The (010) surface plane of CsRbAuP (No. 40) (film thickness 15.2 Å) was studied in r²SCAN+D4, where its work function Φ equals 1.99 eV. Nb_Ta in Zr3TaS8 (No. 166) (1-in-4 replacement) was studied in rVV10, where its substitutional energy equals 0.07 eV. Within r2SCAN, a (100)-oriented slab of Y2NBi (slab thickness of about 11 Å, indexed in the ordered cell, Y atoms nearest the surface replaced with Al) is found to have a work function Φ of 3.78 eV. Mn4FeNi5 (No. 10) was studied in r2SCAN, where its maximum spin magnetic moment on a single atom equals 2.980 Bohr magnetons. Within HSE06, Hf_Pd in B2 PdAl (No. 221) (1-in-16 replacement) is found to have an average DOS within approximately ±0.4 eV of the Fermi level of 0.338 states/eV per atom. H_i[0] in Zn3Sn2O7 (No. 36) (cell size N_atoms = 48) was studied in optB88-vdW, where its calculated widest gap in the density of states around EF equals 1.263 eV and its calculated HOMO-LUMO energy gap ΔEHL equals 0.000 eV. The (11-20) surface plane of BaSrPt2Ga2 (No. 164) (film thickness 10.9 Å) was studied in r²SCAN+SOC, where its work function Φ equals 3.09 eV. Within r2SCAN, Bi4V2O11 (No. 2) is found to have a calculated widest gap in the density of states around EF of 2.474 eV and a calculated HOMO-LUMO energy gap ΔEHL of 2.474 eV. PtCo2NiIrAl5 (Cm) was studied in MACE-MPA-0 (machine-learned potential), where its shear modulus (VRH average) equals 69.74 GPa, its isotropic Young's modulus in the Voigt–Reuss–Hill (VRH) scheme equals 186.7 GPa, its highest phonon frequency at q = 0 for the cell used in the calculation equals 367.0 cm⁻¹, its Voigt-Reuss-Hill Poisson ratio ν_VRH equals 0.339, its polycrystalline P-wave velocity equals 5.614 km/s and its transverse sound velocity vt of the polycrystalline aggregate equals 2.772 km/s. Hf2Ge (No. 140) was studied in WC, where its average DOS within approximately ±0.4 eV of the Fermi level equals 0.489 states/eV per atom. Co_Zr in Zr3O (No. 167) (1-in-24 replacement) was studied in r2SCAN, where its average DOS within approximately ±0.4 eV of the Fermi level equals 0.592 states/eV per atom, its near-EF spin polarization equals 2.83 %, its net μ_spin per cell equals 1.319 Bohr magnetons and its maximum spin magnetic moment on a single atom equals 1.715 Bohr magnetons. In_Ca[0] in Ca2Pt3InGa4 (No. 115) (relative to the pure elements, supercell of 30 atoms) was studied in PBEsol, where its defect formation energy equals 2.33 eV. Y2Co3Ge (No. 194) was studied in PBEsol+DMFT, where its highest long-lived on-site d-electron moment in the paramagnetic (PM) phase equals 0.314 Bohr magnetons and its largest unscreened (instantaneous) d-shell local moment equals 1.475 Bohr magnetons. Within HSEsol, the (010) surface of LiP (P21/c) (4.9 Å film) is found to have an E_vac − E_CBM of 4.03 eV. Cl_S in Nb5S4 (No. 87) (1-in-12 replacement) was studied in r2SCAN, where its average DOS within approximately ±0.4 eV of the Fermi level equals 0.477 states/eV per atom. Within r2SCAN, a two-dimensional structure of Mo2VSe5Te (No. 8) (1L) is found to have a total magnetic moment per atom of 0.11 μB/atom. Nb_V in CaV2O5 (No. 59) (doped with 12.5% niobium) was studied in r2SCAN (remark: not the ground state), where its net μ_spin per cell equals 8 Bohr magnetons and its maximum spin magnetic moment on a single atom equals 0.923 Bohr magnetons. Within HSE06, the (110) surface plane of WTiO4 (No. 26) (film thickness 7.2 Å) (remark: doubtful: this k-mesh is coarse for a metal) is found to have an IP of 5.08 eV. Within r2SCAN, the (10-10) surface plane of ZrAu2Al (No. 194) (film thickness 11.5 Å) is found to have a calculated electronic band gap of 0.00 eV. Within HSE06+D3(BJ), a sheet of SbAt3 (R-3) (2 layers) is found to have an IP of 6.14 eV. Within PBEsol, a (100)-oriented slab of Hf4Ru3Ir (slab thickness ca. 11 Å, Miller indices {110} in the underlying cubic lattice, Fe substitution at the outermost Ru positions) is found to have a total magnetic moment per atom of 0.06 μB/atom. Within TM, a two-dimensional structure of Pt3PdSe8 (No. 166) (2-layer) is found to have an IP of 5.31 eV. P_Ge in SnGeSi6 (No. 25) (1-in-4 replacement) was studied in BEEF-vdW (remark: doubtful), where its substitutional energy equals 0.34 eV. The (0001) surface plane of V3Ru2Fe2 (No. 166) (film thickness 17.7 Å) was studied in r2SCAN (remark: doubtful), where its average DOS within approximately ±0.2 eV of the Fermi level equals 0.692 states/eV per atom, its near-EF spin polarization equals -3.94 % and its maximum spin magnetic moment on a single atom equals 2.880 Bohr magnetons.